Computed values

ZrNbSn in I4/mmm, (100) surface, 8.0 Å film | DFT (PBEsol) | vacuum work function 4.2 eV
Au2Pd3Sn2(001) slab in C2/m, d_slab = 13.0 Å | DFT (PBEsol) | vacuum work function 4.6 eV
YCuSi(11-20) slab in P-6m2, d_slab = 16.3 Å | DFT (PBEsol) | vacuum work function 3.9 eV
SrNi2In2(001) slab in C2/m, d_slab = 9.6 Å | HSE06 hybrid DFT | vacuum work function 3.9 eV